DFT results

1. α-quartz SiO2 (P3221), As on Si's site next to interstitial H, charge -1, spin 1/2, about C1 symmetry, nucleus: O with 1 Si at 1.58 Å and 1 As at 1.92 Å, 1.92 Å from the atom with the most spin: HSE06 hybrid DFT (remark: this charge is never the stable one; the sign means little, as η is near 1) eQV_zz/h at the ¹⁷O nucleus -3.54 MHz, electric field gradient asymmetry parameter 0.92